{"compound": "AgBr2ClNa2", "space_group": "I4/mmm", "method": "HSE06 hybrid DFT", "calculated minimum direct energy gap [eV]": 4.74, "calculated band gap including spin-orbit coupling [eV]": 3.58}
{"compound": "CaF6Pt", "space_group": "P-31c", "lab value": "CaF6Pt (LiSbF6 type, R-3): density 4.86 g/cm³ (powder)", "method": "r2SCAN meta-GGA", "hull distance [meV atom⁻¹]": 0.0, "cohesion energy [eV atom⁻¹]": 4.22, "calculated density [g/cm³]": 5.00, "energy of formation including the spin-orbit interaction [eV atom⁻¹]": -2.606}
{"compound": "Ni2Se2TaTe", "space_group": "P21/m", "method": "r2SCAN+rVV10", "bulk modulus [GPa]": 36}
{"compound": "LaSe3", "space_group": "Cmcm", "method": "r2SCAN+rVV10", "La-site Vzz [×10²¹ V/m²]": 5.06, "EFG asymmetry parameter η at the La site": 0.00, "absolute value of eQV_zz/h at the lanthanum nucleus [MHz]": 25.2, "highest La NQR frequency [MHz]": 5.40}
{"compound": "B9CsH14", "space_group": "P-1", "method": "r2SCAN meta-GGA", "electron DOS effective mass [m_0]": 5.2, "effective density of states in the conduction band at 300 K [per cm³]": 2.9e+20, "energy offset of the second conduction band from the first [eV]": 0.00, "valence-band hole effective mass [m_0]": 11, "m*_DOS,h [m_0]": 11, "effective density of states in the valence band at 300 K [per cm³]": 8.8e+20}
{"compound": "GaInSr3", "space_group": "Cmcm", "method": "r2SCAN meta-GGA", "E_f [eV atom⁻¹]": -0.38}
{"compound": "Mn6Nb5Ti", "space_group": "Immm", "method": "r2SCAN meta-GGA", "reflectance (λ = 450 nm) [%]": 63, "reflectance (λ = 550 nm) [%]": 64, "reflectance (λ = 633 nm) [%]": 62, "reflectance (λ = 650 nm) [%]": 62}
{"compound": "Bi2Se2Te", "space_group": "Immm", "method": "r2SCAN+rVV10", "Se-site Vzz [×10²¹ V/m²]": 12.1, "EFG asymmetry parameter η at the Se site": 0.38}
{"compound": "C8H13N2O5P", "space_group": "Pc", "method": "r2SCAN+rVV10", "single-crystal elastic constant C11 [GPa]": 30.3, "single-crystal elastic constant C12 [GPa]": 13.9, "single-crystal elastic constant C13 [GPa]": 7.3, "single-crystal elastic constant C22 [GPa]": 31.0, "single-crystal elastic constant C23 [GPa]": 10.6, "single-crystal elastic constant C33 [GPa]": 24.8}
{"compound": "Au3Y2Zn6", "space_group": "P-62m", "method": "r2SCAN meta-GGA", "σ_abs/V for a small spherical nanoparticle in water at λ = 400–700 nm [μm²/μm³]": 20, "σ_abs/V for a small spherical nanoparticle in water at λ = 700–1350 nm [μm²/μm³]": 3.2}
{"compound": "CoTh6Tl2", "space_group": "P-62m", "method": "r2SCAN meta-GGA", "N(EF) with SOC [per eV per atom]": 1.05}
{"compound": "Ba4LaO12Pd3", "space_group": "C2/m", "method": "HSE06 hybrid DFT", "calculated band gap in one spin channel [eV]": 3.52}
{"compound": "AgMgSn2Te4", "space_group": "P2/m", "method": "r2SCAN+rVV10", "unscreened intraband plasma energy [eV]": 3.08, "minimum unscreened ħω_p over polarizations [eV]": 2.80, "first (lowest) plasmon energy [eV]": 15.03, "interband threshold energy Eib [eV]": 0.31, "solar absorptance αs (opaque) [%]": 54, "daylight transmittance of a 10 nm film [%]": 25}
{"compound": "Cu4GeNi15", "space_group": "P4/mmm", "method": "r2SCAN meta-GGA", "Fermi-level DOS projected onto Ni 3d orbitals (per eV per Ni atom)": 0.79, "Fermi-level DOS projected onto Cu 3d orbitals (per eV per Cu atom)": 0.23, "Fermi-level DOS projected onto Ge 4s orbitals (per eV per Ge atom)": 0.10, "Fermi-level DOS projected onto Ge 4p orbitals (per eV per Ge atom)": 0.20}
{"compound": "Cu2PdO4", "space_group": "P-1", "method": "r2SCAN meta-GGA", "conduction-band effective mass at 7° from [101] [m_0]": 0.46, "conduction-band effective mass at 26° from [10−1] [m_0]": 0.90, "conduction-band effective mass 15° off the ac-plane normal [m_0]": 1.5}
{"compound": "CuMg14Sb", "space_group": "P-6m2", "method": "r2SCAN meta-GGA", "g(EF) [per eV per atom]": 0.39}